Simulation summary

Within DFT-r2SCAN, tetragonal Al1 As1 Ni6 (space group P4/mmm, #123) is found to have a room-temperature resistivity of 39 micro-ohm cm.
Within DFT-PBEsol, AuGaS2 (space group I-42m) is found to have a volume per atom of 23 Å³/atom.
Within optB88-vdW, orthorhombic Ca1 Mg2 Te3 (space group Cmcm, #63) is found to have a computed VBM–CBM gap of 1.5 eV.
chalcopyrite CdSiAs2 (space group I-42d) (+2% biaxial strain in the (100) plane) was studied in DFT-PBEsol, where its strain energy per atom equals 5.307 meV/atom and its mean biaxial stress (tension positive) equals 1.763 GPa.
cubic N4 Y1 Zr3 (space group Pm-3m, #221) was studied in DFT (LDA), where its formation energy per atom equals -2.1 eV per atom.
Within r2SCAN-L, rhombohedral Al2 O3 (space group R-3, #148) is found to have a computed min. direct gap of 6.478 eV. Experimentally, Al2 O3 (α, R-3c) has a band gap of 8.8 eV (direct).
15R-ZnS (space group R3m, #160) (-4.5% axial strain in the [1-100] direction) was studied in DFT-PBEsol, where its static dielectric constant κ equals 9. As measured, unstrained ZnS (cubic, F-43m) has a static permittivity of 8.2 (single crystal, free (constant stress)).
monoclinic Cd1 Mg1 S2 (space group Pc, #7) was studied in DFT-r2SCAN, where its highest Gamma-point phonon wavenumber of the calculated cell equals 367.9 cm^-1.